At the PBE level, Cs4TlIBr4 (space group P-1) shows an average volume per atom of 49.8 Å³/atom.
According to r2SCAN, Mn2NiBe3 (space group No. 194) has a maximum on-site magnetic moment of 3.43 μ_B, a saturation magnetisation μ_0M_s of 0.00 T, a magnitude of the spin polarization at the Fermi level of 0.0 % and an energy advantage of parallel spin alignment over the best alternative arrangement of -269 meV per magnetic atom.
According to HSE06, ZrGeF6 (space group No. 225) has a theoretical bandgap of 6.02 eV.
According to r²SCAN+rVV10, KSi2N3 (space group P21/c) has an average volume per atom of 11.8 Å³/atom.